Calculated properties

Within PET-OMat-S (machine-learned potential), Fe3Ni2(110) surface [C2/m] (3.8 Å film) is found to have an E_surf of 2.47 J/m2. Cr3S4-type Co3Se4(001) surface (15.8 Å film) was studied in GGA-PBEsol, where its E_surf equals 1.28 J/m2. Within SevenNet-0 (machine-learned potential), Na3Ag2F5(010) surface [Immm] (9.7 Å film) is found to have an E_surf of 0.24 J/m2. Within PET-OMAD-S (machine-learned potential), the (10-10) surface of WTiC2 [R-3m] (4.4 Å film) is found to have an E_surf of 3.70 J/m2. In experiments on Au (Fm-3m), the mean surface energy is 1.35 J/m² (solid-vapor interface). The (0001) surface of hcp Au [P63/mmc] (21.9 Å film) was studied in GGA-PBE (remark: doubtful: it includes the strain energy of another functional's geometry), where its E_surf equals 0.66 J/m2. Within GGA-PBEsol, the (11-20) surface of MnCo [P-6m2] (7.3 Å film) (remark: doubtful) is found to have an E_surf of 3.88 J/m2. The (100) facet of anduoite (RuAs2) (13.6 Å film) was studied in r²SCAN+rVV10 (remark: doubtful: it includes the strain energy of another functional's geometry), where its E_surf equals 2.46 J/m2. Within r²SCAN, MoAl12(001) surface [Im-3] (7.5 Å film) (remark: doubtful: it includes the strain energy of another functional's geometry) is found to have an E_surf of 1.22 J/m2.